Calculated properties

O2Pb2Se2Zr (I4/mmm) was studied in DFT (r2SCAN), where its bulk modulus B equals 86 GPa.
Within PET-OMat-S (machine-learned potential), AsNb5 (Cmmm) is found to have a bulk modulus B of 165 GPa.
MgHgPb2As4 (I-4) was studied in DFT (PBEsol), where its bulk modulus B equals 48 GPa.
Within DFT (r2SCAN), AuSbZr (Pnma) is found to have a bulk modulus B of 106 GPa.
Within PET-OMAD-S (machine-learned potential), CNb2Pb (P63/mmc) is found to have a bulk modulus B of 143 GPa.
Within DFT (r2SCAN), Al2As3In (Imm2) is found to have a bulk modulus B of 70 GPa.
FeNi5 (C2/m) was studied in EAM (force field), where its bulk modulus B equals 167 GPa.
Within PET-OMat-S (machine-learned potential), ordered In0.8Al0.2As (Cm) is found to have a bulk modulus B of 51 GPa.